First-principles data

DFT (PBEsol) predicts that Cr1 Fr1 K2 O4 (I-42m) has a density of states within about 0.4 eV of the Fermi energy of 0.343 states/eV per atom, a degree of spin polarisation around E_F of 98.56 % and a maximum local spin moment of 0.762 Bohr magnetons.
r2SCAN meta-GGA gives Ge1 Hf2 (I4/mcm) a density of states within about 0.4 eV of the Fermi energy of 0.385 states/eV per atom.
r2SCAN+rVV10 predicts that YCuMnTe3 (Cmcm) has a density of states within about 0.4 eV of the Fermi energy of 0.095 states/eV per atom, a degree of spin polarisation around E_F of 25.97 % and a maximum local spin moment of 4.301 Bohr magnetons.
HSE06 hybrid DFT gives a neutral Ag-on-Au antisite defect (next to 1 Ag, 1 Pd and 6 Sn) in Ag1 Au4 Pd3 Sn8 (P-3m1) (48-atom cell) a density of states within about 0.4 eV of the Fermi energy of 0.295 states/eV per atom.
optPBE-vdW gives Bi incorporated on the Te sublattice in Ag2 Ge1 Te4 Zn1 (I-42m) (1 in 16) a density of states within about 0.4 eV of the Fermi energy of 0.270 states/eV per atom.
HISS predicts that a neutral Se vacancy (next to 3 In and 1 Sn) in SnGeIn4Se8 (R3m) (28-atom cell) has a density of states within about 0.4 eV of the Fermi energy of 0.014 states/eV per atom.
r2SCAN meta-GGA gives Pt incorporated on the Au sublattice (site 3 of 4) in Ag2 Au9 Pd1 (P4/mmm) (1 in 36) a density of states within about 0.4 eV of the Fermi energy of 0.279 states/eV per atom.
HSE06 hybrid DFT gives Au3 Cu1 Pd2 Sn6 (C2/m) a density of states within about 0.4 eV of the Fermi energy of 0.293 states/eV per atom.
vdW-DF3-opt1 gives Sb incorporated on the Sn sublattice in Si1 Sn2 Ti3 Zr3 (P-62m) (16.7% Sb) a density of states within about 0.4 eV of the Fermi energy of 0.617 states/eV per atom.
r2SCAN meta-GGA gives a neutral missing Pd atom in Ni2 Pd1 Pt1 (P4/mmm) (32-atom cell) a density of states within about 0.4 eV of the Fermi energy of 1.105 states/eV per atom, a degree of spin polarisation around E_F of -64.12 % and a maximum local spin moment of 0.924 Bohr magnetons.
HISS gives a neutral Ca vacancy in Ca2AgIn8 (P4/mmm) (33-atom cell) a density of states within about 0.4 eV of the Fermi energy of 0.360 states/eV per atom.
vdW-DF gives Nb incorporated on the In sublattice in D019 Ti3In (P63/mmc) (1 in 6) a density of states within about 0.4 eV of the Fermi energy of 1.279 states/eV per atom.
LAK gives Ga2 S4 Sb1 (I4/m) (remark: doubtful: the average over energy may be far from the value at the Fermi level itself, and can even change the other way) a density of states within about 0.4 eV of the Fermi energy of 0.378 states/eV per atom.
SOGGA gives Ge1 La2 Si1 Zn2 (C2221) a density of states within about 0.4 eV of the Fermi energy of 0.549 states/eV per atom and an energy relative to the composition-weighted average of LaZnSi and LaZnGe in their I-4m2 forms of 1.002 meV atom⁻¹.
DFT (PBEsol) predicts that Te incorporated on the Se sublattice in Cu1 Sc2 Se1 (P21/m) (1 in 8) (remark: doubtful: it relaxed to a cell whose proportions differ from the given one's by over 8%) has a density of states within about 0.4 eV of the Fermi energy of 0.724 states/eV per atom.
MS1 predicts that Ge1 W1 Zr1 (Pnma) has a density of states within about 0.4 eV of the Fermi energy of 0.405 states/eV per atom.